Computed values

- GaSbO4 (F-43m): PET-OMAD-S (machine-learned potential) (remark: without LO-TO splitting) highest phonon wavenumber at q = 0 (without LO–TO splitting) 990 cm⁻¹
- As4Se3 (R-3m), at 1.5 GPa: r²SCAN+D3(BJ) (remark: without LO-TO splitting) highest phonon wavenumber at q = 0 (without LO–TO splitting) 282 cm⁻¹
- MoSi2-type Ti2Zn (I4/mmm): DFT (r2SCAN) (remark: without LO-TO splitting) highest phonon wavenumber at q = 0 (without LO–TO splitting) 287 cm⁻¹
- ZnIrY (Cmcm): DFT-PBEsol (remark: without LO-TO splitting) highest phonon wavenumber at q = 0 (without LO–TO splitting) 212 cm⁻¹
- Au3Ge (Pm-3m): PET-OMAD-S (machine-learned potential) (remark: without LO-TO splitting) highest phonon wavenumber at q = 0 (without LO–TO splitting) 130 cm⁻¹
- As2Se3 (C2/m), -1% uniaxial strain along [010]: r²SCAN+D3(BJ) (remark: without LO-TO splitting) highest phonon wavenumber at q = 0 (without LO–TO splitting) 255 cm⁻¹
- InGeTe2 (R-3m), +1% uniaxial strain along [1-100]: hybrid DFT (HSE06) (remark: without LO-TO splitting) highest phonon wavenumber at q = 0 (without LO–TO splitting) 149 cm⁻¹
- BaSr2BN3 (P4/mmm): MACE-MPA-0 (machine-learned potential) (remark: without LO-TO splitting) highest phonon wavenumber at q = 0 (without LO–TO splitting) 1618 cm⁻¹